DFT results

Q: What does r2SCAN+rVV10 give for Mo$_{5}$Ge$_{3}$ (110) [I4/mcm] on GaAsO$_{4}$ (01$\bar{1}$2) [P3$_{1}$21]?
A: The d$_{min}$ (film–substrate) is 2.06 Å.

Task: estimate the r2SCAN+rVV10 result for Fm-3m Cu(111) on Pnma Zr3N4(100).
Answer: d$_{min}$ (film–substrate) 1.93 Å and interface dipole barrier 1.29 eV

Q: What does r2SCAN+rVV10 give for BaTe (100) [Fm$\bar{3}$m] on Si (100) [Fd$\bar{3}$m], fit 3?
A: The d$_{min}$ (film–substrate) is 2.64 Å and the interface dipole barrier is -1.61 eV.

Q: What does r2SCAN+rVV10 give for Sr$_{3}$As$_{4}$ (110) [Fdd2] on Si (100) [Fd$\bar{3}$m], fit 2?
A: The d$_{min}$ (film–substrate) is 2.41 Å and the interface dipole barrier is -1.43 eV.

Q: What does r2SCAN+rVV10 give for Fm-3m InTe(100) on P21212 Pd7Se4(010)?
A: The d$_{min}$ (film–substrate) is 2.55 Å.

Q: What does r2SCAN+rVV10 give for I41/amd Sn(101) on P-1 HfZrO4(110) [baddeleyite (110)]?
A: The d$_{min}$ (film–substrate) is 2.16 Å and the interface dipole barrier is 1.48 eV.

Q: What does r2SCAN+rVV10 give for Pt (111) [Fm$\bar{3}$m] on HfO$_{2}$ (111) [Fm$\bar{3}$m], fit 2?
A: The d$_{min}$ (film–substrate) is 2.13 Å and the interface dipole barrier is 0.726 eV.

Q: What does r2SCAN+rVV10 give for Tl (10$\bar{1}$0) [P6$_{3}$/mmc] on Bi$_{2}$SiO$_{5}$ (100) [Cmc2$_{1}$]?
A: The d$_{min}$ (film–substrate) is 2.51 Å and the interface dipole barrier is -0.643 eV.